At the PBEsol+DMFT level, TiNi6As [P4/mmm] shows a maximum long-time d-shell magnetic moment in the paramagnetic phase of 0.079 μ_B, a maximum equal-time d-shell moment of 1.595 μ_B and a quasiparticle mass enhancement factor m*/mb of 1.394. At the PBEsol+DMFT level, TiPt3Au2 [Cmmm, No. 65] shows a maximum long-time d-shell magnetic moment in the paramagnetic phase of 0.091 μ_B, a maximum equal-time d-shell moment of 1.559 μ_B and a quasiparticle mass enhancement factor m*/mb of 1.054. At the PBEsol+DMFT level, Zr2V2S7Se [Cm, No. 8] (lattice fixed to that of Zr2Sn2S7Se) shows a maximum long-time d-shell magnetic moment in the paramagnetic phase of 1.448 μ_B and a maximum equal-time d-shell moment of 2.103 μ_B. According to PBEsol+DMFT, RbCr5S8 [C2/m, No. 12] (under biaxial strain of +1% in the (001) plane) has a maximum long-time d-shell magnetic moment in the paramagnetic phase of 3.080 μ_B and a maximum equal-time d-shell moment of 3.298 μ_B. At the PBEsol+DMFT level, NbCo3Ge2 [P4/mmm] shows a maximum long-time d-shell magnetic moment in the paramagnetic phase of 0.279 μ_B, a maximum equal-time d-shell moment of 1.730 μ_B and a quasiparticle mass enhancement factor m*/mb of 1.494. According to PBEsol+DMFT, MnNi2 [P2_1/m, No. 11] (under uniaxial strain of -1.5% in the [100] direction) has a maximum long-time d-shell magnetic moment in the paramagnetic phase of 2.941 μ_B and a maximum equal-time d-shell moment of 3.263 μ_B. At the PBEsol+DMFT level, TaWFe4 [P-3m1, No. 164] shows a maximum long-time d-shell magnetic moment in the paramagnetic phase of 0.756 μ_B, a maximum equal-time d-shell moment of 1.974 μ_B and a quasiparticle mass enhancement factor m*/mb of 1.806. According to PBEsol+DMFT, WMoIr2Co4 [Amm2, No. 38] (under biaxial strain of +0.5% in the (001) plane) has a maximum long-time d-shell magnetic moment in the paramagnetic phase of 0.319 μ_B, a maximum equal-time d-shell moment of 1.766 μ_B and a quasiparticle mass enhancement factor m*/mb of 1.475. According to PBEsol+DMFT, Ti2CrCoPt2Al2 [Pmmm, No. 47] has a maximum long-time d-shell magnetic moment in the paramagnetic phase of 0.523 μ_B, a maximum equal-time d-shell moment of 1.855 μ_B and a quasiparticle mass enhancement factor m*/mb of 1.559. According to PBEsol+DMFT, Fe6PtPd [Fm-3m, No. 225] has a maximum long-time d-shell magnetic moment in the paramagnetic phase of 2.043 μ_B and a maximum equal-time d-shell moment of 2.516 μ_B. According to PBEsol+DMFT, Mn5Ge2 [C2/c, No. 15] has a maximum long-time d-shell magnetic moment in the paramagnetic phase of 3.330 μ_B and a maximum equal-time d-shell moment of 3.529 μ_B. According to PBEsol+DMFT, Zr6MnSn2 [P-62m] (at 8 GPa) has a maximum long-time d-shell magnetic moment in the paramagnetic phase of 0.345 μ_B, a maximum equal-time d-shell moment of 1.996 μ_B and a quasiparticle mass enhancement factor m*/mb of 1.072. At the PBEsol+DMFT level, PdNi5Te6Se2 [R3m] (at 1 GPa) shows a maximum long-time d-shell magnetic moment in the paramagnetic phase of 0.124 μ_B, a maximum equal-time d-shell moment of 1.037 μ_B and a quasiparticle mass enhancement factor m*/mb of 1.234. According to PBEsol+DMFT, Mn2Fe3Co2Pt [C2/m, No. 12] (under uniaxial strain of +1.2% in the [001] direction) has a maximum long-time d-shell magnetic moment in the paramagnetic phase of 3.380 μ_B and a maximum equal-time d-shell moment of 3.578 μ_B. At the PBEsol+DMFT level, Ti6Tl2O [Fm-3m, No. 225] shows a maximum long-time d-shell magnetic moment in the paramagnetic phase of 0.245 μ_B and a maximum equal-time d-shell moment of 1.675 μ_B. At the PBEsol+DMFT level, Pt3Pd2In [Fddd, No. 70] shows a maximum long-time d-shell magnetic moment in the paramagnetic phase of 0.020 μ_B, a maximum equal-time d-shell moment of 0.707 μ_B and a quasiparticle mass enhancement factor m*/mb of 1.016. At the PBEsol+DMFT level, FeCo5Li2 [I4/mmm, No. 139] shows a maximum long-time d-shell magnetic moment in the paramagnetic phase of 1.977 μ_B and a maximum equal-time d-shell moment of 2.427 μ_B. According to PBEsol+DMFT, Pt3Au3NiSn [Amm2, No. 38] has a maximum long-time d-shell magnetic moment in the paramagnetic phase of 0.875 μ_B and a maximum equal-time d-shell moment of 1.044 μ_B. According to PBEsol+DMFT, YCuF6 [R-3] has a maximum long-time d-shell magnetic moment in the paramagnetic phase of 1.791 μ_B and a maximum equal-time d-shell moment of 1.839 μ_B. At the PBEsol+DMFT level, VB [Pnma] shows a maximum long-time d-shell magnetic moment in the paramagnetic phase of 0.046 μ_B, a maximum equal-time d-shell moment of 1.761 μ_B and a quasiparticle mass enhancement factor m*/mb of 1.174. According to PBEsol+DMFT, Fe8Pt6CoPd [P-1, No. 2] has a maximum long-time d-shell magnetic moment in the paramagnetic phase of 2.709 μ_B and a maximum equal-time d-shell moment of 2.894 μ_B. At the PBEsol+DMFT level, Mn2Ir4GaAl [P4/mmm, No. 123] shows a maximum long-time d-shell magnetic moment in the paramagnetic phase of 3.726 μ_B and a maximum equal-time d-shell moment of 3.866 μ_B. At the PBEsol+DMFT level, Mn3Pt7 [C2/m, No. 12] (under uniaxial strain of -3% in the [010] direction) shows a maximum long-time d-shell magnetic moment in the paramagnetic phase of 3.943 μ_B and a maximum equal-time d-shell moment of 4.046 μ_B. At the PBEsol+DMFT level, Mn3NbIn8 [P3m1] (at 10 GPa) shows a maximum long-time d-shell magnetic moment in the paramagnetic phase of 3.683 μ_B and a maximum equal-time d-shell moment of 3.787 μ_B. At the PBEsol+DMFT level, TaTiPtSe6 [Cm] shows a maximum long-time d-shell magnetic moment in the paramagnetic phase of 0.275 μ_B, a maximum equal-time d-shell moment of 1.517 μ_B and a quasiparticle mass enhancement factor m*/mb of 1.142. At the PBEsol+DMFT level, NbCo4Al3 [I4/mmm, No. 139] shows a maximum long-time d-shell magnetic moment in the paramagnetic phase of 0.345 μ_B, a maximum equal-time d-shell moment of 1.701 μ_B and a quasiparticle mass enhancement factor m*/mb of 1.668. According to PBEsol+DMFT, TiTa2VS8 [P2/m, No. 10] has a maximum long-time d-shell magnetic moment in the paramagnetic phase of 1.567 μ_B, a maximum equal-time d-shell moment of 2.238 μ_B and a quasiparticle mass enhancement factor m*/mb of 2.402. According to PBEsol+DMFT, Co2CuIn2 [I4/mmm, No. 139] (under uniaxial strain of +2.4% in the [100] direction) has a maximum long-time d-shell magnetic moment in the paramagnetic phase of 1.005 μ_B, a maximum equal-time d-shell moment of 1.617 μ_B and a quasiparticle mass enhancement factor m*/mb of 3.192. According to PBEsol+DMFT, MnFe5Al4 [P4/mmm] has a maximum long-time d-shell magnetic moment in the paramagnetic phase of 1.849 μ_B and a maximum equal-time d-shell moment of 2.568 μ_B. According to PBEsol+DMFT, Cr [Im-3m] (-0.5% biaxial strain in the (001) plane) has a maximum long-time d-shell magnetic moment in the paramagnetic phase of 0.118 μ_B, a maximum equal-time d-shell moment of 1.922 μ_B and a quasiparticle mass enhancement factor m*/mb of 1.238. According to PBEsol+DMFT, Nb4Ru2CoCu [Amm2, No. 38] has a maximum long-time d-shell magnetic moment in the paramagnetic phase of 0.264 μ_B, a maximum equal-time d-shell moment of 1.753 μ_B and a quasiparticle mass enhancement factor m*/mb of 1.209. At the PBEsol+DMFT level, HfNbGe2 [P-6m2] (at 5 GPa) shows a maximum long-time d-shell magnetic moment in the paramagnetic phase of 0.132 μ_B, a maximum equal-time d-shell moment of 1.746 μ_B and a quasiparticle mass enhancement factor m*/mb of 1.078.